Calculated properties

Calculations on cleavage on the (311) plane of MgAl2O4 in Fd-3m (spinel structure, a cut that shares one atomic plane's atoms between the two sides, with O outermost on both sides) with DFT (r2SCAN) (remark: not checked against measurements; may depend on the slab's thickness; this cut was chosen for its relaxed work, and a flat one may break fewer bonds) yield a sum of the unrelaxed surface energies of the two cleavage faces (γ_1 + γ_2) of 5.77 J/m² and an unrelaxed work of separation per bond broken of 1.77 eV.
With DFT (r2SCAN), we obtain for the C11b MoSi2(110) / about 10 Å of melt-quenched TiN / C11b MoSi2(110) junction (mean of 3 small samples, listed from the bottom up, close-packed rows parallel) (remark: this method missed its lab check; a learned potential made the glass) a rigid-separation work at the weakest cleavage plane of 3.01 J/m² and a relaxed work of separation at the weakest rigid cut of 1.85 J/m².
Calculations on the Mo/TaN/Mo sandwich with bcc (110) leads and ~15 Å of melt-quenched TaN (mean of 3 small samples, listed from the bottom up, close-packed rows parallel) with DFT (r2SCAN) (remark: this method missed its lab check; a learned potential made the glass; it has moments that may be an artifact) yield a rigid-separation work at the weakest cleavage plane of 4.99 J/m² and a relaxed work of separation at the weakest rigid cut of 3.19 J/m².
With DFT (PBEsol), we obtain for the fcc-Rh(111)/melt-quenched-Ta₃SiN₂/fcc-Rh(111) stack with a barrier of about 10 Å (the lowest in energy of 3 small samples, listed from the bottom up, close-packed rows parallel, the two leads aligned) (remark: the same calculation in r2SCAN missed its lab check; a learned potential made the glass) a rigid-separation work at the weakest cleavage plane of 4.03 J/m², a rigid W_sep at the lower Rh/Ta₃SiN₂ interface of 5.16 J/m² and a rigid-cut work of separation, Ta₃SiN₂/upper Rh of 5.84 J/m².
Calculations on the C11b WSi2(110) / about 10 Å of melt-quenched TaN / C11b WSi2(110) junction (the lowest in energy of 3 small samples, listed from the bottom up, close-packed rows parallel) with DFT (r2SCAN) (remark: this method missed its lab check; a learned potential made the glass) yield a rigid-separation work at the weakest cleavage plane of 3.99 J/m², a relaxed work of separation at the weakest rigid cut of 3.24 J/m², a rigid work of separation (between the lower WSi2 and the TaN) of 4.50 J/m² and a rigid work of separation (between the TaN and the upper WSi2) of 3.99 J/m².
Calculations on the C54 TiSi2(001) / about 10 Å of melt-quenched TaN / C54 TiSi2(001) junction (the lowest in energy of 3 small samples, listed from the bottom up, close-packed rows parallel, with a the shortest axis and c the longest) with RPBE (remark: the same calculation in r2SCAN missed its lab check; a learned potential made the glass) yield a rigid-separation work at the weakest cleavage plane of 3.20 J/m², a rigid work of separation (between the lower TiSi2 and the TaN) of 3.64 J/m² and a rigid work of separation (between the TaN and the upper TiSi2) of 3.62 J/m².
With DFT (r2SCAN), we obtain for the bcc Mo(110) / about 10 Å of melt-quenched Ta2N / bcc Mo(110) junction (the lowest in energy of 3 small samples, listed from the bottom up, close-packed rows parallel) (remark: this method missed its lab check; a learned potential made the glass; the film has reacted with the leads; it has moments that may be an artifact) a rigid-separation work at the weakest cleavage plane of 5.14 J/m², a relaxed work of separation at the weakest rigid cut of 3.88 J/m², a rigid W_sep at the lower Mo/Ta₂N interface of 5.59 J/m² and a rigid-cut work of separation, Ta₂N/upper Mo of 6.13 J/m².
Calculations on the fcc-Rh(111)/melt-quenched-TiN/fcc-Rh(111) stack with a barrier of about 5 Å (mean of 3 small samples, listed from the bottom up, close-packed rows parallel, the two leads aligned) with DFT (r2SCAN) (remark: this method missed its lab check; a learned potential made the glass; the film has reacted with the leads) yield a rigid-separation work at the weakest cleavage plane of 3.55 J/m² and a relaxed work of separation at the weakest rigid cut of 2.70 J/m².
Calculations on the CsCl-type NiAl(110) / about 10 Å of melt-quenched Ta3SiN2 / CsCl-type NiAl(110) junction (the lowest in energy of 3 small samples, listed from the bottom up, close-packed rows parallel) with DFT (PBEsol) (remark: the same calculation in r2SCAN missed its lab check; a learned potential made the glass) yield a rigid-separation work at the weakest cleavage plane of 3.72 J/m², a relaxed work of separation at the weakest rigid cut of 2.95 J/m², a rigid work of separation (between the lower NiAl and the Ta3SiN2) of 3.87 J/m² and a rigid work of separation (between the Ta3SiN2 and the upper NiAl) of 4.13 J/m².
With DFT (r2SCAN), we obtain for the fcc Cu(111) / about 15 Å of melt-quenched TaN / fcc Cu(111) junction (the lowest in energy of 3 small samples, listed from the bottom up, close-packed rows parallel, the two leads aligned) (remark: this method missed its lab check; a learned potential made the glass) a rigid-separation work at the weakest cleavage plane of 2.88 J/m², a relaxed work of separation at the weakest rigid cut of 2.74 J/m², a rigid W_sep at the lower Cu/TaN interface of 3.54 J/m² and a rigid-cut work of separation, TaN/upper Cu of 3.47 J/m².
Calculations on the CsCl-type RuAl(110) / about 10 Å of melt-quenched Ti2ON / CsCl-type RuAl(110) junction (the lowest in energy of 3 small samples, listed from the bottom up, close-packed rows parallel) with RPBE (remark: the same calculation in r2SCAN missed its lab check; a learned potential made the glass; the film is partly ordered) yield a rigid-separation work at the weakest cleavage plane of 2.90 J/m², a relaxed work of separation at the weakest rigid cut of 0.85 J/m², a rigid work of separation (between the lower RuAl and the Ti2ON) of 3.94 J/m² and a rigid work of separation (between the Ti2ON and the upper RuAl) of 4.32 J/m².
With DFT (PBEsol), we obtain for the fcc-Rh(111)/melt-quenched-TaN/fcc-Rh(111) stack with a barrier of about 10 Å (the lowest in energy of 3 small samples, listed from the bottom up, close-packed rows parallel, the two leads twinned) (remark: the same calculation in r2SCAN missed its lab check; a learned potential made the glass; the film is partly ordered) a rigid-separation work at the weakest cleavage plane of 3.93 J/m², a relaxed work of separation at the weakest rigid cut of 3.83 J/m², a rigid W_sep at the lower Rh/TaN interface of 5.79 J/m² and a rigid-cut work of separation, TaN/upper Rh of 6.46 J/m².